the second transition state in the aqueous cleavage of the B-O bond of [B(OH)2F-OSiH3]⁻ (a cluster model of borosilicate glass) by acid hydrolysis with H3O⁺ (3 further explicit waters, etchant at 1 mol/L, dissociative path; at this point: B-O forms) was studied in ωB97M-V/SMD//B3LYP-D4, where its net atomic charge of the boron centre from intrinsic atomic orbitals equals 1.00 e, its partial charge on the leaving oxygen from intrinsic atomic orbital analysis equals -0.90 e and its Wiberg index of the developing B···O bond equals 0.24.
the second transition state in the aqueous cleavage of the B-F bond of [B(OH)2F-F]⁻ by water (helped by HF) (3 further explicit waters, etchant at 1 mol/L, dissociative path; at this point: B-O forms and H transfer) was studied in ωB97M-V/SMD//B3LYP-D4, where its net atomic charge of the boron centre from intrinsic atomic orbitals equals 1.00 e, its partial charge on the leaving fluorine from intrinsic atomic orbital analysis equals -0.60 e and its Wiberg index of the developing B···O bond equals 0.26.
Within ωB97M-V/SMD//B3LYP-D4, the intermediate in the aqueous cleavage of the B-O bond of [B(OH)3-OSiH3]⁻ (a cluster model of borosilicate glass) by HF2⁻ (3 further explicit waters, etchant at 1 mol/L, dissociative path; at this point: with the bond broken and nothing in its place) (remark: continuum solvation is poor at so high a charge) is found to have a net atomic charge of the boron centre from intrinsic atomic orbitals of 0.95 e and a partial charge on the leaving oxygen from intrinsic atomic orbital analysis of -0.95 e.
the second transition state in the aqueous cleavage of the B-F bond of [B(OH)2F-F]⁻ by acid hydrolysis with H3O⁺ (3 further explicit waters, etchant at 1 mol/L, dissociative path; at this point: B-O forms) was studied in ωB97M-V/SMD//B3LYP-D4, where its net atomic charge of the boron centre from intrinsic atomic orbitals equals 1.02 e, its partial charge on the leaving fluorine from intrinsic atomic orbital analysis equals -0.59 e and its Wiberg index of the developing B···O bond equals 0.24.